PBEsol on HSE06 geometries gives the $\mathrm{Cu_{Zn}}$–$\mathrm{V_{Zn}}$ center in B4 ZnO (charge 0, spin 3/2, about C1 symmetry, nucleus: Cu with 4 O at 1.82 to 1.94 Å, part of the defect and with the most spin) (remark: not checked against measurements; another electronic state than HSE06's; sensitive to the k-mesh; rough, as it's sensitive to the k-mesh) a quadrupole coupling eQVzz/h of ⁶³Cu of -34.3 MHz.